Computed values

Q: What does HSE03 give for PdCu$_{5}$ [P$\bar{6}$2m]?
A: The mean atomic volume is 12.6 A^3/atom.

Q: What does r²SCAN give for Tl$_{2}$In$_{3}$P$_{3}$S$_{3}$ [Pm]?
A: The mean nearest-neighbour (NN) distance of indium for a coordination number of 4 is 2.532 angstrom and the mean nearest-neighbour (NN) distance of thallium for a coordination number of 4 is 2.588 angstrom.

Task: estimate the r²SCAN result for ordered AlAs$_{0.4}$Sb$_{0.6}$ [Imm2].
Answer: directionally averaged hole effective mass (harmonic mean) 0.303 m0

Task: estimate the DFT-LDA result for CaSiAs$_{2}$ [I$\bar{4}$2d].
Answer: CBM effective mass 0.45 m0

Q: What does PBEsol+D3(BJ) give for selenium dioxide [Aea2] (remark: without LO-TO splitting)?
A: The ω$_{max}$(Γ) is 876 cm⁻¹.

Q: What does r²SCAN give for Li$_{3}$H$_{3}$ICl$_{2}$Br$_{3}$ [Cm]?
A: The mean atomic volume is 24.3 A^3/atom.

Task: estimate the r2SCAN+D4 result for CaBi$_{2}$S$_{4}$ [Cmcm].
Answer: mean atomic volume 24.9 A^3/atom

Q: What does HSE give for NiAu2Zn [Pmmm]?
A: The formation energy is -0.06 eV per atom.

Task: estimate the DFT-LDA result for Ti$_{5}$Nb [P$\bar{6}$2m].
Answer: calculated bandgap 0.00 eV

Q: What does SevenNet-0 (machine-learned potential) give for MgZn$_{4}$Se$_{2}$STe$_{2}$ [Cm]?
A: The formation energy is -0.72 eV per atom.

Q: What does HSE give for PbRe$_{2}$O$_{6}$ [P$\bar{3}$1m]?
A: The mean atomic volume is 14.2 A^3/atom.

Q: What does GGA-PBEsol give for AlLa$_{2}$ [P4/mmm]?
A: The ρλ along the c-axis is 25.13 10⁻¹⁶ Ω m².